Task: estimate the DFT (r2SCAN) result for SrMgSbF [P4/nmm].
Answer: F-site Vzz -1.44 ×10²¹ V/m² and asymmetry parameter of the electric field gradient at F 0.00

Q: What does DFT (r2SCAN) give for MgPt6Cu [Fm-3m]?
A: The Mg-site Vzz is 0.00 ×10²¹ V/m² and the Cu-site Vzz is 0.00 ×10²¹ V/m².